Calculated properties

With HSE06 hybrid DFT, we obtain for Pa₂MnCoO₈ (I-4, tetragonal) a calculated minimum direct energy gap of 2.45 eV and a calculated band gap with SOC of 2.10 eV.

With r2SCAN meta-GGA, we obtain for Pt (I4/mmm, tetragonal) a DOS(E_F) of 0.98 per eV per atom.

With r2SCAN meta-GGA, we obtain for Zr6Ni16Si7 (Fm-3m) an interband ε_2 at 3 eV of 15 and an interband ε_2 at 5 eV of 7.6.

With r2SCAN meta-GGA, we obtain for RuMgBa₂O₆ (Fm-3m, cubic) a single-crystal elastic constant C11 of 214 GPa, a single-crystal elastic constant C12 of 94.9 GPa and a single-crystal elastic constant C44 of 92.0 GPa.

With r2SCAN meta-GGA, we obtain for InZnMg₂ (I4/mmm, tetragonal) an average QTAIM atomic volume of Mg of 7.4 Å^3, an average QTAIM atomic volume of Zn of 27.9 Å^3 and an average QTAIM atomic volume of In of 37.5 Å^3.

With r2SCAN meta-GGA, we obtain for Ag2ZrSn (P4/mmm) an average QTAIM atomic volume of Ag of 20.2 Å^3, an average QTAIM atomic volume of Zr of 15.7 Å^3 and an average QTAIM atomic volume of Sn of 24.0 Å^3.

With r2SCAN meta-GGA, we obtain for InIr₃Sc₂ (P-3m1, trigonal) an interband ε_2 at 0.5 eV of 84, an interband ε_2 at 0.75 eV of 70, an interband ε_2 at 1 eV of 59, an interband ε_2 at 1.25 eV of 45, an interband ε_2 at 1.5 eV of 34 and an interband ε_2 at 2 eV of 17.

Calculations on V₂TiLiO₆ (P1, triclinic) with r²SCAN+U yield a magnetisation μ_0M of 0.35 T.

Calculations on RhPbNaF₆ (P4₂nm, tetragonal) with r2SCAN meta-GGA yield an average electron effective mass of 5.10 m_e.

Calculations on Pd₂LaGe (Pnma, orthorhombic) with r2SCAN meta-GGA yield an average QTAIM atomic volume of La of 21.1 Å^3, an average QTAIM atomic volume of Pd of 20.4 Å^3 and an average QTAIM atomic volume of Ge of 17.6 Å^3.

Calculations on C13H15NO (P-1) with r²SCAN+rVV10 yield an average electron effective mass of 3.40 m_e.

Calculations on Fe₂Hf₂Ge₂C (C2/m, monoclinic) with r2SCAN meta-GGA yield a maximum integrated spin magnetization within an atomic sphere of 2.25 Bohr magnetons.